First-principles data

At the r2SCAN+rVV10 level, the YNi2(111) (Fd-3m)/Ba2PbO4(001) (I4/mmm) interface (remark: this method failed a lab check: work of separation) shows a work of separation of 2.48 J/m². At the r2SCAN+rVV10 level, Fm-3m Na2S(111) on F-43m InP(110) shows a work of separation of 0.394 J/m², a shortest distance across of 2.67 Å and an interface dipole of -2.00 eV. According to r2SCAN+rVV10, the FeSi2(010) (Cmce)/InF3(10-14) (R-3c) interface has a work of separation of 1.53 J/m² and a shortest distance across of 1.66 Å. At the r2SCAN+rVV10 with HSE06 band edges level, PtP2(100) (Pa-3) deposited on HfO2(001) (P4_2/nmc) shows a valence offset (film less substrate) of 3.78 eV and a conduction offset (film less substrate) of -0.763 eV. At the r2SCAN+rVV10 level, the Ba3SiO5(112) (I4/mcm)/LaAlO3(110) (Pm-3m) interface shows a work of separation of 0.838 J/m², a shortest distance across of 2.39 Å and an interface dipole of -2.44 eV. According to r2SCAN+rVV10, the Sn(100) (I4_1/amd)/V2C(010) (Pbcn) interface has a work of separation of 2.59 J/m², a shortest distance across of 2.37 Å and a contact potential of 0.494 eV. At the r2SCAN with HSE06 band edges level, the Li/Ga2AsP(110) interface (remark: this method failed a lab check: a barrier's change between two contacts on one III–V crystal; this method failed a lab check: a barrier's change between two nitrides or other such compounds on Si or Ge) shows an electron barrier of 0.258 eV and a hole barrier of 1.55 eV. According to HSE06 with r2SCAN's spin-orbit shift, 1L-Bi2Se3/1L-CdI2 has a calculated lower sheet's gap of 3.12 eV and a calculated upper sheet's gap of 0.915 eV. At the r2SCAN+rVV10 level, the Se(10-10) (P3_121)/MoS2(0001) (R3m) interface shows a work of separation of 0.269 J/m², a shortest distance across of 3.21 Å and an interface dipole of -0.144 eV. According to r2SCAN with HSE06 band edges, MoZr on amorphous HfO2 (remark: a learned potential made the glass; doubtful) has a hole barrier of 4.30 eV. According to r2SCAN+rVV10, the TaSe3(10-1) (P2_1/m)/HgIn(10-14) (R-3m) interface, lattice match 2 has a work of separation of 0.650 J/m², a shortest distance across of 2.89 Å and a contact potential of 1.16 eV. According to r2SCAN with HSE06 band edges, a Zr3Ba/a-SiO2 stack (remark: a learned potential made the glass; doubtful) has a hole barrier of 6.43 eV. At the r2SCAN meta-GGA level, Hf3Pd2In3 (P-62m) shows an energy of formation of -0.5 eV per atom. At the r2SCAN+rVV10 with HSE06 band edges level, AlAs(110) (F-43m) deposited on Rb2TeCl6(110) (Fm-3m) shows a valence offset (film less substrate) of 2.03 eV and a conduction offset (film less substrate) of 0.935 eV. According to r2SCAN with HSE06 band edges, Mo on InGaAs2(110) (remark: this method failed a lab check: a barrier's change between two contacts on one III–V crystal; this method failed a lab check: a barrier's change between two nitrides or other such compounds on Si or Ge) has an electron barrier of -0.216 eV and a hole barrier of 0.735 eV. According to r2SCAN+rVV10 with HSE06 band edges, GaSb(111)A (F-43m) deposited on CaAgAs(10-10) (P-62m) has a valence offset (film less substrate) of -0.231 eV.